| Compound | Case | Theory | Remark | Thermochemical threshold energy at 0 K [eV] |
|---|---|---|---|---|
| gas-phase ion-pair formation e⁻ + AlCl2(OtBu) → AlCl(OtBu)⁺ (rearranged) + Cl⁻ + e⁻ | - | CCSD(T)//ωB97X-D3(BJ) | not checked against measurements | 8.52 |
| gas-phase dissociative electron capture by LaCl3(py) giving LaCl2(py)⁻ and atomic Cl | py: pyridine | PBE0-D3(BJ)//ωB97X-D3(BJ) | not checked against measurements | 3.20 |
| the gas-phase ion-pair formation e⁻ + Cu(acac)(NMe3) → Cu(NMe3)⁺ + acac⁻ + e⁻ | acac: acetylacetonato | r2SCAN-D4//ωB97X-D3(BJ) | not checked against measurements | 7.18 |
| gas-phase dissociative ionization e⁻ + Al(OH)(Me-amd)2 → Al(Me-amd)2⁺ + OH + 2 e⁻ | Me-amd: N,N'-dimethylacetamidinato | ωB97M-V//ωB97X-D3(BJ) | not checked against measurements | 9.21 |
| the gas-phase dissociative electron attachment e⁻ + P(SMe)3 → P(SMe)2⁻ + SMe | - | PBE0-D3(BJ)//ωB97X-D3(BJ) | not checked against measurements | 0.97 |
| gas-phase dissociative ionization e⁻ + P(SMe)3 → P(SMe)2⁺ + SMe + 2 e⁻ | - | B2GP-PLYP-D3(BJ)//ωB97X-D3(BJ) | not checked against measurements | 9.27 |
| gas-phase dissociative ionization e⁻ + MnCp(CO)(OH2) → Mn(CO)(OH2) + Cp⁺ + 2 e⁻ | - | B2GP-PLYP-D3(BJ)//ωB97X-D3(BJ) | not checked against measurements; a ground state's spin is unsure; spin-contaminated | 11.75 |
| gas-phase ion-pair formation e⁻ + Fe(chd)(CO)3 → Fe(chd)(CO)2⁻ + CO⁺ + e⁻ | chd: 1,3-cyclohexadiene | ωB97M-V//ωB97X-D3(BJ) | not checked against measurements; the double hybrid and the other functionals disagree | 14.45 |
| the gas-phase dissociative electron attachment e⁻ + AlMe2(OtBu) → AlMe2⁻ + OtBu | - | CCSD(T)//ωB97X-D3(BJ) | not checked against measurements | 4.21 |
| the gas-phase dissociative electron attachment e⁻ + Ti(GeH3)Cl3 → Ti(GeH3)Cl2⁻ + Cl | - | CCSD(T)//ωB97X-D3(BJ) | not checked against measurements; some of this molecule's thresholds have a large triples correction | 2.16 |
| gas-phase dissociative electron attachment e⁻ + ScCl2(OSiMe3) → ScCl(OSiMe3) + Cl⁻ | - | r2SCAN-D4//ωB97X-D3(BJ) | not checked against measurements | 1.73 |
| gas-phase dissociative ionization e⁻ + Se(OH)(OtBu) → Se(OtBu)⁺ + OH + 2 e⁻ | - | ωB97M-V//ωB97X-D3(BJ) | not checked against measurements | 11.05 |
| the gas-phase ion-pair formation e⁻ + ZrCl4(OH2) → ZrCl3(OH2)⁺ + Cl⁻ + e⁻ | - | CCSD(T)//ωB97X-D3(BJ) | not checked against measurements | 7.65 |
| gas-phase dissociative ionization e⁻ + VH(OEt)3 → V(OEt)3⁺ + H + 2 e⁻ | - | r2SCAN-D4//ωB97X-D3(BJ) | not checked against measurements | 8.37 |
| the gas-phase dissociative ionization e⁻ + TiF4(C2H4) → TiF4⁺ + C2H4 + 2 e⁻ | - | CCSD(T)//ωB97X-D3(BJ) | not checked against measurements; some of this molecule's thresholds have a large triples correction | 14.63 |
| reaction MoF2Cl4(g) + e⁻ → MoF2Cl3⁺(g) + Cl(g) + 2e⁻ | - | CCSD(T)//ωB97X-D3(BJ) | not checked against measurements; some of this molecule's thresholds have a large triples correction | 10.80 |
| the gas-phase ion-pair formation e⁻ + CoCp(CO)(CNMe) → Co(CO)(CNMe)⁺ + Cp⁻ + e⁻ | CNMe: methyl isocyanide | B2GP-PLYP-D3(BJ)//ωB97X-D3(BJ) | not checked against measurements | 8.35 |
| the gas-phase dissociative electron attachment e⁻ + TiCpF2 → TiCpF + F⁻ | - | CCSD(T)//ωB97X-D3(BJ) | not checked against measurements | 2.92 |
| non-attaching electron-impact ion-pair formation AlF3(py) → AlF2(py)⁺ + F⁻ in the gas phase | py: pyridine | CCSD(T)//ωB97X-D3(BJ) | not checked against measurements | 9.42 |
| electron-impact ion-pair formation from gas-phase Nb(CF3)Cl4 giving rearranged Nb(CF3)Cl3⁺ and Cl⁻ | - | PBE0-D3(BJ)//ωB97X-D3(BJ) | not checked against measurements | 7.68 |
| electron attachment to isolated Mn(OH)(Me-amd) followed by cleavage to neutral Mn(OH) and the Me-amd⁻ anion | Me-amd: N,N'-dimethylacetamidinato | ωB97M-V//ωB97X-D3(BJ) | not checked against measurements | 2.21 |
| gas-phase dissociative ionization e⁻ + SnMe3(OSiH3) → SnMe3⁺ + SiH3O + 2 e⁻ | - | CCSD(T)//ωB97X-D3(BJ) | not checked against measurements | 10.88 |
| the gas-phase ion-pair formation e⁻ + GeCl3(NMe2) → GeCl3⁻ + NMe2⁺ (rearranged) + e⁻ | - | ωB97M-V//ωB97X-D3(BJ) | not checked against measurements | 4.93 |
| gas-phase dissociative electron attachment e⁻ + Ge(hmds)(OH) → Ge(OH)⁻ + hmds | hmds: bis(trimethylsilyl)amido | ωB97M-V//ωB97X-D3(BJ) | not checked against measurements | 3.38 |